melt-quenched amorphous InGaZnO₄ (quench rate 3 K/ps), O atom (neighbours Zn at 2.02 Å (which has 4 O), In at 2.07 Å (6 O), Zn at 2.10 Å (5 O), In at 2.12 Å (5 O)), quenched sample no. 6, free of defects, convolved with a 1 eV broadening function, energies calibrated on the observed peak of ZnO by r²SCAN with a full core hole (remark: not checked against measurements; a learned potential made the glass) → O K-edge absorption cross section at the 1st of 5 peaks 0.82 Mb, O K-edge absorption cross section at the 2nd of 5 peaks 0.82 Mb, oxygen K-edge X-ray absorption cross section at peak 3 of 5 0.57 Mb, O K-edge NEXAFS peak height (absolute cross section, 4th of 5 peaks) 0.80 Mb, O K-edge NEXAFS peak height (absolute cross section, 5th of 5 peaks) 0.49 Mb